- *CHCHO + *O → *CHCO + *OH on Rh(211): r2SCAN+rVV10//rev-vdW-DF2 (remark: not checked against measurements; the slab's lower magnetic state isn't used) surface reaction energy ΔE, each adsorbate in its own cell -0.96 eV
- mono-F-terminated Si(100)-(2×1) (one F bonded to each dimer atom), etch step (*Si)SiF3 + *Si-F → *Si + *Si + SiF4(g) (SiF4 leaving, with a neighbour's F; once the site has reacted with 2 F2), A = 1.18 nm² per surface cell: rev-vdW-DF2//r2SCAN+rVV10 (remark: r2SCAN+rVV10 missed its lab check on desorption) energy of reaction with the products at infinite separation 0.60 eV, desorption energy (E_des) of the gas-phase product 0.31 eV
- bare Mo(110), reaction GeH4 → GeH3* + H* (dissociative adsorption), 1.12 nm² cell: RPBE//r2SCAN+rVV10 (remark: not checked against measurements; other bonds change too) reaction energy with the separated reactants as the zero of energy, to the product -3.34 eV
- reaction TiNI2* + H* → TiNI* + HI* on the N/Ti-terminated TiN(100) surface: r2SCAN+rVV10//rev-vdW-DF2 (remark: this method puts whole depositions too far uphill) surface reaction energy ΔE, each adsorbate in its own cell 2.47 eV
- amorphous SiO2 with 4.1 OH per nm², reaction O-H* + HfCp(NMe2)3 → O-Hf(C5H5)(NMe2)2* + HNMe2 (HfCp(NMe2)3 = (cyclopentadienyl)tris(dimethylamido)hafnium) at a full inhibitor layer of (dimethylamino)trimethylsilane (bound by SiMe3(NMe2) + H* → SiC3H9* + C2H7N; 2.8 per nm²), 1.45 nm² cell: r2SCAN+rVV10 (remark: not checked against measurements; one patch of a glass that a learned potential made; the slab has a lower form) E(separated products) − E(separated reactants) 0.58 eV
- reaction Si2H6* → SiH3SiH2* + H* on Si-terminated CoSi2(111) precovered with 3.6 CO per nm², lateral cell area: 1.12 nm²: r2SCAN+rVV10//rev-vdW-DF2 (remark: not checked against measurements) surface reaction energy ΔE, each adsorbate in its own cell -0.73 eV
- reaction Ru(C2H5)Cp(CO)2* + O* → Ru(CH3CH)Cp(CO)2* + OH* on Ru(10-11): RPBE//rev-vdW-DF2 (remark: this method puts whole depositions too far uphill) surface reaction energy ΔE, each adsorbate in its own cell -0.54 eV
- *CH3C(CH2)CH2 → *CH3C(CH)CH2 + *H on the Al/Ir-terminated IrAl(110) facet: RPBE//rev-vdW-DF2 (remark: not checked against measurements) surface reaction energy ΔE, each adsorbate in its own cell 0.05 eV
- *Al(CH3)ClI → *Al(CH3)Cl + *I on the Al/Sc-terminated Al3Sc(111) facet: r2SCAN+rVV10//rev-vdW-DF2 (remark: this method puts whole depositions too far uphill) surface reaction energy ΔE, each adsorbate in its own cell -0.18 eV
- amorphous Si3N4 with 4.3 NH2 and 4.3 NH per 100 Å² of surface, reaction [C2H3O2]* + Hf(NEtMe)4 → NEtMe* + [C2H3O2]Hf(NEtMe)3 (Hf(NEtMe)4 = tetrakis(ethylmethylamido)hafnium) at a full inhibitor layer of acetic acid (bound by AcOH + NH2* → C2H3O2* + NH3; 4.3 per nm²), slab cell with a surface area of 1.16 nm²: r2SCAN+rVV10 (remark: not checked against measurements; its edge-sharing tetrahedra may be unusually reactive; one patch of a glass that a learned potential made; the slab has a lower form) energy change of reaction from isolated reactants to adsorbed products -1.41 eV, E(separated products) − E(separated reactants) -0.67 eV
- BCl* + H* → HCl* + B* on Co(0001): rev-vdW-DF2 (remark: not checked against measurements) surface reaction energy ΔE, each adsorbate in its own cell 2.04 eV
- CH3CC* → CH2CC* + H* step on the Si-terminated RhSi(011) slab (MnP prototype, axes b < a < c): optB88-vdW//rev-vdW-DF2 (remark: not checked against measurements) surface reaction energy ΔE, each adsorbate in its own cell 0.76 eV
- Ta(CH3)Cl* → TaCl* + CH3* on the N-terminated ε-TaN(10-11) surface: optB88-vdW//rev-vdW-DF2 (remark: this method puts whole depositions too far uphill) surface reaction energy ΔE, each adsorbate in its own cell 0.02 eV
- reaction CH* → C* + H* on Ru/Si-terminated CsCl-type RuSi(110): RPBE//rev-vdW-DF2 (remark: not checked against measurements) surface reaction energy ΔE, each adsorbate in its own cell 0.61 eV
- the reaction SiI3N(C(CH3)(NCH3))(CH3)* → SiI2N(C(CH3)(NCH3))(CH3)* + I* on Ni-terminated δ-Ni2Si(100) (axes b < a < c): r2SCAN+rVV10//rev-vdW-DF2 (remark: not checked against measurements; a lower, chelated state may have been missed) surface reaction energy ΔE, each adsorbate in its own cell -2.33 eV
- Langmuir–Hinshelwood step Br* + SiH4* → SiH3* + HBr* over silicon-terminated C49-TiSi2(021) (a < c < b cell): RPBE//rev-vdW-DF2 (remark: not checked against measurements) surface reaction energy ΔE, each adsorbate in its own cell 0.39 eV
- glassy phosphosilicate network of composition Si32P4O74 with 0.125 P atoms per Si, reaction Si-O + H2 → Si-H + H-O of one molecule with one Si-O bond, 3 typical bonds, averaged: rev-vdW-DF2 on r2SCAN+rVV10 geometries (remark: the same calculation in r2SCAN+rVV10 missed its lab check on reaction energies; the glass is a bond-switching model) product-state energy with the free molecule plus empty glass as the zero of energy (negative = more stable) 1.21 eV
- InGaZnO4 in non-crystalline form, reaction Ga-O + HF → Ga-F + H-O of one molecule with one Ga-O bond, attack on the Ga of an GaO4 unit at one 1.84 Å bond chosen for a low saddle point, leaving O shared by 3 Ga at 114° and 152° to that bond: rev-vdW-DF2 on r2SCAN+rVV10 geometries (remark: the same calculation in r2SCAN+rVV10 missed its lab check on reaction energies; a learned potential made the glass; other bonds change too; the search is unsure in glasses with a metal; the molecule falls apart with no barrier; the attacked bond doesn't fully break) product-state energy with the free molecule plus empty glass as the zero of energy (negative = more stable) -0.52 eV
- reaction Si(CH3)(OC(CF3)(CHC(CF3)(O)))* → hfac* + SiCH3* on Cu(111), hfac: hexafluoroacetylacetonate: r2SCAN+rVV10//rev-vdW-DF2 (remark: not checked against measurements) surface reaction energy ΔE, each adsorbate in its own cell 0.62 eV
- the reaction MoI4* + SiH3* → MoI3* + SiH3I* on Si-terminated Mo3Si(110): RPBE//rev-vdW-DF2 (remark: this method puts whole depositions too far uphill) surface reaction energy ΔE, each adsorbate in its own cell -0.68 eV
- amorphous AlN, reaction Al-N + HBr → Al-Br + H-N of one molecule with one Al-N bond, at one 1.87 Å bond picked as typical, with the attacked Al bonded to 4 N, and the leaving N to 3 Al at angles of 110° and 114° to the bond: rev-vdW-DF2 on r2SCAN+rVV10 geometries (remark: the same calculation in r2SCAN+rVV10 missed its lab check on reaction energies; a learned potential made the glass; other bonds change too; the search is unsure in glasses with a metal; the molecule falls apart with no barrier; the attacked bond doesn't fully break) product-state energy with the free molecule plus empty glass as the zero of energy (negative = more stable) 3.56 eV
- reaction Ir(cod)* + O* → Ir(cyclo[CCH2CH2CHCHCH2CH2CH])* + OH* on Ir(211), cod: 1,5-cyclooctadiene: rev-vdW-DF2 (remark: this method puts whole depositions too far uphill) surface reaction energy ΔE, each adsorbate in its own cell -0.34 eV
- H-terminated Si(001)-(2×1) with one monolayer of Ge on top, bare only at the reaction site, reaction SnH2* → Sn* + H2(g) (elimination from an adsorbed fragment; the group's H leaves with one of its own H atoms) bridging neighbouring atoms of two dimers in one row (Ge and Ge), lateral cell area of 2.36 nm²: rev-vdW-DF2//r2SCAN+rVV10 (remark: not checked against measurements) E_rxn to fully separated products 0.22 eV, reaction energy, final state = products on the surface before desorption 0.19 eV, E_des of the gaseous product 0.04 eV
- organosilicate glass (SiCOH) with two methyl groups to three Si (modelled as Si27C18O45H54), reaction Si-O + CH3OH → Si-OCH3 + H-O of one molecule with one Si-O bond, at one 1.62 Å bond picked as typical, with the attacked Si bonded to 4 O, and the leaving O to 2 Si at an angle of 139° to the bond: PBE0-D3(BJ) on r2SCAN+rVV10 geometries (remark: the same calculation in r2SCAN+rVV10 missed its lab check on reaction energies; the glass is a bond-switching model) product-state energy with the free molecule plus empty glass as the zero of energy (negative = more stable) 0.08 eV
- reaction Al(Me-amd)(C2H5)* → Al(Me-amd)* + C2H5* on Al-terminated RuAl(100), Me-amd: N,N'-dimethylacetamidinate: rev-vdW-DF2 (remark: this method puts whole depositions too far uphill) surface reaction energy ΔE, each adsorbate in its own cell 0.26 eV
- dissociation of adsorbed MoO2Cl into adsorbed MoO2 and Cl on Mo/Si-terminated tetragonal MoSi2(110): optB88-vdW//rev-vdW-DF2 (remark: this method puts whole depositions too far uphill) surface reaction energy ΔE, each adsorbate in its own cell 0.00 eV
- surface reaction Al(Me-amd)Cl(ads) → Al(Me-amd)(ads) + Cl(ads) on CoAl(110) with mixed Al/Co termination, Me-amd: N,N'-dimethylacetamidinate: r2SCAN+rVV10//rev-vdW-DF2 (remark: this method puts whole depositions too far uphill; the slab's lower magnetic state isn't used) surface reaction energy ΔE, each adsorbate in its own cell -0.19 eV
- Nb(CH3)_ads → Nb_ads + CH3_ads step on the Si-terminated NbSi2(10-12) surface: optB88-vdW//rev-vdW-DF2 (remark: this method puts whole depositions too far uphill; the surface itself rearranges) surface reaction energy ΔE, each adsorbate in its own cell -0.07 eV
- borosilicate glass with four B to 15 Si (modelled as Si30B8O72), reaction Si-O + H2O → Si-OH + H-O of one molecule with one Si-O bond, at one 1.62 Å bond picked as typical, with the attacked Si bonded to 4 O, and the leaving O to 2 Si at an angle of 136° to the bond: r2SCAN+rVV10 (remark: this method missed its lab check on reaction energies; the glass is a bond-switching model) product-state energy with the free molecule plus empty glass as the zero of energy (negative = more stable) 0.25 eV
- W(110) with 3.5 I per nm² on its terrace, etch step *WI + *I → WI2(g) (the W is an adatom, and takes I from the terrace), 1.13 nm² cell: rev-vdW-DF2//r2SCAN+rVV10 (remark: not checked against measurements; another form of the site takes a further ligand with no barrier) ΔEr for forming the adsorbed products, before they desorb 0.00 eV, E_rxn to the adsorbed product (lowest-energy configuration found) -0.19 eV
- Si3H8(a) + Cl(a) → SiH3SiH2SiH2(a) + HCl(a) step at the silicon-terminated (011) plane of IrSi (indexed with b < a < c): rev-vdW-DF2 (remark: not checked against measurements; an adsorbate has partly split) surface reaction energy ΔE, each adsorbate in its own cell -0.73 eV
- clean GaN(10-10), etch step PF3(g) → F (on 1 Ga) + PF2 (on 1 Ga and 1 N) (PF3 breaking its P-F bond), 0.99 nm² slab model: rev-vdW-DF2//r2SCAN+rVV10 (remark: not checked against measurements) product energy minus the sum of the isolated reactant energies -1.75 eV